Simulation summary

When a rearranged form of amorphous InGaZnO4 with OH, after adsorbing 5.2 HCl per nm² (1.16 nm² cell) is calculated with r2SCAN+rVV10 (remark: a rebuilt layer, which a real surface needn't reach; from a provisional projection; one patch of a glass that a learned potential made), the mean ICOHP of the intact back bonds to Ga, In, Zn before the modification (surface O bonded to 1 H of the added atoms) is -4.76 eV and the mean ICOHP of the intact back bonds to Ga, In, Zn after the modification (surface O bonded to 1 H of the added atoms) is -3.37 eV.
We ran rev-vdW-DF2//r2SCAN+rVV10 on the reaction HfCl4 → HfCl3* + Cl* at a full inhibitor layer of butylphosphonic acid (bound by BuPO3H2 + OH* → PC4H10O3* + H2O; 3.3 per nm²), less one molecule per cell, on amorphous HfO₂ with 6.7×10¹⁴ OH/cm² (1.19 nm² supercell) (remark: not checked against measurements; one patch of a glass that a learned potential made) and found that its reaction energy from the separated reactants to the adsorbed products is -1.59 eV.
We ran HSE06 on r2SCAN geometries on carbon interstitial at the Lomer edge dislocation in silicon (space group Fd-3m) (Burgers vector 1/2⟨110⟩, line along ⟨110⟩, glide plane (001), core structure: 5/7 ring, one defect per 15.4 Å of line) (remark: the same calculation in r2SCAN missed its lab check; the crystal between the cell's cores is strongly sheared) and found that its binding energy to the dislocation in charge state 0 (positive = attractive) is 1.79 eV.
When interstitial B in monoclinic As2Se3 (space group P21/c) is calculated with r2SCAN+rVV10 with HSE06 band edges (remark: a lower state may be missing), the ZPL position for hole capture by a center of charge 0 is 1.00 eV, the Franck–Condon shift for hole capture at charge 0 is 0.40 eV, the mean phonon energy Eph for capture of a hole by the 0 charge state is 13 meV, the lower limit of the Huang-Rhys parameter for hole capture at q = 0 is 30.5, the classical hole capture barrier from the configuration coordinate diagram (initial charge 0) is 0.22 eV and the full width at half maximum of the emission band at 300 K for hole capture at charge 0 is 0.34 eV.
When tetrakis(ethylmethylamido)hafnium adsorbed on a full inhibitor layer of butanethiol (bound by BuSH → C4H9* + S* + ½ H2; 2.7 per nm²) on clean tungsten (110) surface (1.48 nm² supercell) is calculated with transition-state theory on r2SCAN+rVV10 (remark: not checked against measurements; with estimated vibrations), the activation energy for molecular desorption from the Arrhenius equation at 250 °C is 0.99 eV, the log10 of the pre-exponential for desorption of the adsorbed molecule without reaction, in s⁻¹, at 250 °C is 20.4, the log10 of the rate constant for non-dissociative desorption in s⁻¹ at 150 °C is 8.7, the log10 of the rate constant for non-dissociative desorption in s⁻¹ at 250 °C is 10.9 and the log10 of the rate constant for non-dissociative desorption in s⁻¹ at 350 °C is 12.5.
We ran transition-state theory on HSE06-D3(BJ)//r2SCAN+rVV10 on the reaction [CHO2]* + Ru(EtCp)2 → EtCp* + [CHO2]Ru(EtCp) (Ru(EtCp)2 = bis(ethylcyclopentadienyl)ruthenium) at a full inhibitor layer of HCOOH (bound by HCOOH + OH* → CHO2* + H2O; 4.1 per nm²), less one molecule per cell, on amorphous SiO₂ with 4.1×10¹⁴ OH/cm² (A = 1.45 nm², P = 10 Pa) (remark: not checked against measurements; from a constrained structure, not a true saddle; one patch of a glass that a learned potential made; the constraint may raise the top; the separated products may be too high; the slab has a lower form; with estimated vibrations) and found that its log10 of the site-normalized net reaction rate in s⁻¹ at 150 °C, with competing channels neglected is -38.8, its log10 of the site-normalized net reaction rate in s⁻¹ at 250 °C, with competing channels neglected is -32.0 and its log10 of the site-normalized net reaction rate in s⁻¹ at 350 °C, with competing channels neglected is -27.4.
When calcium fluoride (space group Fm-3m) (CaF2-type, under uniaxial tensile stress along [110]) is calculated with HSE06 on r2SCAN geometries (remark: past the first instability in r2SCAN; on a coarse k-mesh that may miss the band edges), the band-gap energy at the highest point of the r2SCAN stress–strain curve is 8.32 eV.
When a surface O atom (bonded to H and Al, and to Si of the adsorbate; donating an H bond to Cl; 0.4 Å below the adsorbate-free surface's top heavy atom) beside reacted Si(nPr)Cl3 (split into C3H7Cl2Si (on O) and Cl (with no bond to the surface)) on a-Al₂O₃ with OH coverage of 7.2 nm⁻² (surface concentration Γ = 0.90 nm⁻²) is calculated with r2SCAN on r2SCAN+rVV10 geometries (remark: one small patch, and a learned potential made the glass; the surface is metastable, as it has a lower form; other products may be lower), the Q_Bader of O (ground state) is -1.55 e and the O Bader charge (core-hole state, incl. hole charge) is -0.92 e.
We ran hybrid DFT (HSE06) on an O vacancy with added S near the interface of amorphous Al2O3 on amorphous InGaZnO4 (2.4 Å into the amorphous InGaZnO4 from interface 1) (remark: one site in one model) and found that its total spin magnetic moment (q = +3) is 1 μ_B, its d(S–O), shortest bond of the S atom, q = +3 is 1.561 Å, its Q(S) from IAO analysis, charge state +3 is 0.57 e and its maximum Hirshfeld spin moment on a single atom (S), charge state +3 is 0.54 μ_B.
We ran hybrid DFT (HSE06) on tetragonal (P42/nmc) ZrO2 with Sb on 18.8% of the cation sites and compensating vacancies on 4.69% of the O sites (stress-free, one quasi-random Zr26Sb6O61 cell) (remark: not checked against measurements; the tetragonal cell is distorted, and is tetragonal only on average) and found that its pseudocubic short-axis length is 5.142 Å, its pseudocubic lattice parameter bpc, with apc ≤ bpc ≤ cpc is 5.146 Å and its longest pseudocubic lattice parameter is 5.246 Å.
We ran optB88-vdW//rev-vdW-DF2 on the reaction SiH2Cl2* → SiH2Cl* + Cl* on Si-terminated C54-TiSi2(111) precovered with 17.6 Ti per nm² (1.36 nm² cell) (remark: the same calculation in rev-vdW-DF2 missed its lab check on clean surfaces' barriers; the program warned about an electronic state; no saddle, as the path falls straight to the products; a reactant or product has no intact minimum; further bonds break past the saddle) and found that its energy of the highest point on the proposed path relative to the gas-phase reactant is -0.64 eV.
We ran PBEsol ΔSCF on r2SCAN+rVV10 geometries on a C atom (in C6H6N; bonded to H and 2 C, and to Cu of the surface) of the adsorbed product of the step aniline → NHPh* + H* (aniline dissociates at a bond to H) on adsorbate-free Cu(111) (surface concentration Γ = 1.14 nm⁻²) (remark: not checked against measurements; the product may have lower forms) and found that its EB(C 1s) + φ(adsorbate-free surface) − EB(C 1s of aniline gas, site bonded to H and 2 C with heavy atoms at 1.39 and 1.40 Å) is -0.74 eV.
We ran rev-vdW-DF2 on 1L MoSSe (S-Mo-Se, S side down) on 1L WSe₂ in the AbA BcB configuration (stacking written from the bottom layer up, anion sites capitalized, lattice mismatch fully accommodated by strain) (remark: not checked against measurements; sensitive to the choice of valence shells) and found that its vdW gap d_vdW (atomic plane to atomic plane) is 3.043 Å.
When a freestanding Hf₀.₅Zr₀.₅O₂ membrane with (010) faces and 4 cation layers, derived from the antipolar orthorhombic Pbca polymorph (bare slab with cations ordered in alternating Hf and Zr planes, Miller indices for a 10.0 × 5.2 × 5.1 Å cell) is calculated with r2SCAN+rVV10 (remark: not checked against measurements), the ⟨dM–O⟩ for surface μ_2-O is 1.96 Å, the mean Bader charge qB of μ_2-O at the surface is -1.21 e, the ⟨dM–O⟩ for surface μ_3-O is 2.09 Å, the mean Bader charge qB of μ_3-O at the surface is -1.33 e, the ⟨dM–O⟩ for surface μ_4-O is 2.25 Å and the mean Bader charge qB of μ_4-O at the surface is -1.38 e.
We ran rev-vdW-DF2 on SiHN(C(CH3)(NCH3))(CH3) adsorbed on Si-terminated CoSi2(111) and found that its shortest adsorbate-to-substrate N–Si bond distance is 1.90 Å, its shortest adsorbate-to-substrate Si–Co bond distance is 2.20 Å, its shortest bond from adsorbate Si to surface Si is 2.31 Å, its longest carbon-nitrogen bond length in the adsorbate is 1.47 Å, its r(C–C) within the adsorbate is 1.50 Å and its nitrogen–silicon bond length in the adsorbate is 1.83 Å.
We ran PW6B95-D3(BJ)//ωB97X-D3(BJ) on the reactant complex of the gas-phase insertion MoCl5 + SiCl2 → Mo(SiCl3)Cl4 (doublet) (remark: not checked against measurements) and found that its H(298 K) − ΣH(free reactants, 298 K) is -55.8 kJ/mol.
We ran DD-PBE0 on HSE06 geometries on As on Si's site next to interstitial C in 4H-SiC (space group P63mc) (4H polytype, charge 0, spin 1/2, on the hexagonal site of Si, about Cs symmetry, nucleus: C with 1 C at 1.40 Å and 3 Si at 1.83 to 1.88 Å, 1.4 Å from the atom with the most spin) and found that its isotropic HFCC for ¹³C is -4.79 MHz, its dipolar ¹³C hyperfine coupling constant T (A∥ = a_iso + 2T) is 12.9 MHz and its integrated spin magnetization in the atom's Voronoi volume is 0.131 electrons.
When a single Cu adatom on Ir-substituted Mo(110) (Ir in 1/4 of the top layer) is calculated with transition-state theory on PBEsol with r2SCAN+rVV10's prefactor (remark: not checked against measurements; the added element's arrangement is assumed), the single-path hopping rate in the most favorable direction at 25 °C is 67000 s⁻¹, the single-path hopping rate in the most favorable direction at 100 °C is 2.2e+06 s⁻¹, the single-path hopping rate in the most favorable direction at 250 °C is 1.2e+08 s⁻¹ and the single-path hopping rate in the most favorable direction at 400 °C is 1e+09 s⁻¹.
We ran transition-state theory on ωB97M-V//r2SCAN+rVV10 on the reaction N-H* + Ru(EtCp)(dmpd) → N-Ru(EtCp)* + Hdmpd (Ru(EtCp)(dmpd) = (2,4-dimethylpentadienyl)(ethylcyclopentadienyl)ruthenium) at a full inhibitor layer of acetic acid (bound by AcOH + NH2* → C2H3O2* + NH3; 4.3 per nm²) on amorphous Si3N4 with 4.3 NH2 and 4.3 NH per nm² (1.16 nm² cell, gas at 10 Pa) (remark: not checked against measurements; from a constrained structure, not a true saddle; its edge-sharing tetrahedra may be unusually reactive; one patch of a glass that a learned potential made; the slab has a lower form; with estimated vibrations) and found that its log10 of the site-normalized net reaction rate in s⁻¹ at 150 °C, with competing channels neglected is -23.1, its log10 of the site-normalized net reaction rate in s⁻¹ at 250 °C, with competing channels neglected is -18.8 and its log10 of the site-normalized net reaction rate in s⁻¹ at 350 °C, with competing channels neglected is -15.9.
We ran ωB97M-V/C-PCM//B3LYP-D4 on the aqueous cleavage of the Si-N bond of Si(NHSiH3)2(OH)-NHSiH3 (a cluster model of silicon nitride) by NH2OH (by its O) (associative pathway, 3 additional explicit waters, etchant concentration 1 mol/L) (remark: this method missed its lab check) and found that its Gibbs free energy of TS3 (Si-N bond cleavage) relative to the separated reactants at 25 °C is 45.8 kJ/mol and its G_rel of the product complex (25 °C, reference: infinitely separated reactants) is 4.7 kJ/mol.
We ran r2SCAN-D4//ωB97X-D3(BJ) on dissociative ionization of gaseous HSCH₂CH₂SH by electron impact to give CH₂CH₂SH + SH⁺ + 2 e⁻ (parent molecule: 1,2-ethanedithiol) (remark: not checked against measurements) and found that its 0 K thermochemical threshold energy is 13.25 eV.
When the aqueous equilibrium [TaO(C2H4NO2)(OH)2(H2O)] + C2H5NO2 ⇌ [TaO(C2H4NO2)2(OH)(H2O)] + H2O (ligand, in any protonation state: glycinate) is calculated with PBE0-D3(BJ)/SMD//B3LYP-D4 with 12 explicit outer waters (remark: not checked against measurements, and ωB97M-V/SMD's mean absolute error on binding constants is 1.8 log units), the log K at 25 °C is -0.4.
We ran harmonic transition-state theory on rev-vdW-DF2 on the reaction Ru(EtCp)2* → Ru(cyclo[C(CHCH3)CHCHCHCH])(EtCp)* + H* on Ru(0001) precovered with 3.8 NH per nm² (surface cell area 1.59 nm²) (remark: this method missed its lab check on clean surfaces' barriers; any barrier to entering the layer is left out; may be too fast, as any rise to the separated fragments isn't counted) and found that its base-10 logarithm of the reaction probability per incident gas molecule at 300 °C, if not blocked by the layer is -0.8.
We ran optB88-vdW//rev-vdW-DF2 on the decomposition of surface-bound SiCl₃CH₃ to surface-bound CH₃ and SiCl₃ on silicon-terminated NbSi₂(10-12) (remark: the same calculation in rev-vdW-DF2 missed its lab check; a lower path, on which other bonds change too, may exist; only an estimate, as no saddle converged) and found that its activation energy (Ea) relative to the adsorbed reactant state is 1.56 eV and its Ea,app (from the gas-phase reactant) is 1.02 eV.
We ran ωB97X-D3(BJ) on the vapor-phase oxidative addition (OA) step CuI + H₂ → CuH₂I (remark: a species has a lower, rearranged form; the path may end in a higher isomer of the product; a species is a high-lying triplet, not what would really form) and found that its ΔS of reaction at 1 bar and 298 K is -77.6 J/(mol K) and its ZPE contribution to the enthalpy of reaction is -1.9 kJ/mol.
When an O atom (bonded to 3 In and 1 Zn; 3.88 Å from the defect) at interstitial H (charge -1; as H on metal; nearest metals Zn at 1.5 Å, In at 2.2 Å, Zn at 2.5 Å, In at 2.6 Å and Zn at 2.8 Å) in amorphous In-Zn oxide (In:Zn = 1:2) is calculated with DFT (r2SCAN) (remark: such values missed their lab check; a learned potential made the glass; usually not the lowest form at this charge; includes a lasting rearrangement of the glass), the ¹⁷O quadrupole coupling C_Q (eQV_zz/h) is 3.52 MHz and the EFG tensor asymmetry is 0.26.
When monoclinic (P21/c) Hf₀.₅Zr₀.₅O₂ with Gd on 12.5% and Ge on 6.25% of cation sites and compensating vacancies on 3.12% of O sites (relaxed lattice parameters and positions (zero stress), one Hf₁₃Zr₁₃Gd₄Ge₂O₆₂ SQS, no configurational averaging) is calculated with HSE06 on r2SCAN+rVV10 geometries (remark: not checked against measurements; 4f levels left out), the HOMO energy relative to the polar Pca2_1 phase, anion-aligned is 0.14 eV and the CBO with respect to the polar Pca21 phase, aligned at the anions is 0.08 eV.
We ran B2GP-PLYP-D3(BJ)//ωB97X-D3(BJ) on the vapor-phase elimination of atomic H from GaHBr to give GaBr (remark: not checked against measurements) and found that its dissociation energy at 0 K is 0.92 eV.
We ran HSE06 on r2SCAN geometries on an In atom (bonded to 6 O at 2.07 to 2.30 Å) in a-InGaZnO (In:Ga:Zn = 5:1:6) (defect-free quenched configuration #1) (remark: such values missed their lab check, which had only other elements; a learned potential made the glass) and found that its QCC C_Q for In-115 is 206 MHz.
We ran ωB97X-D3(BJ) on the reactant complex of the gas-phase reaction HfCpCl3 + B(OH)(OSiH3)2 → Hf(OB(OSiH3)2)Cl3 + CpH (singlet; second reactant: a molecular model of boron's hydroxyl; surface modeled: silica) and found that its entropy with respect to the infinitely separated reactants (298 K, 1 bar) is -199.7 J/(mol K) and its Hirshfeld group charge Q of the atoms originating from the first reactant is -0.07 e.
When gaseous TaF4(PH3) (name: tetrafluoro(phosphine)tantalum) is calculated with ωB97M-V//ωB97X-D3(BJ) (remark: not checked against measurements), the adiabatic IE is 6.66 eV.
When the reaction AlClI(a) → AlI(a) + Cl(a) on Al-terminated γ-TiAl(110) is calculated with optB88-vdW//rev-vdW-DF2 (remark: this method puts whole depositions too far uphill), the reaction energy E_rxn, non-interacting separate adsorbates is 0.25 eV.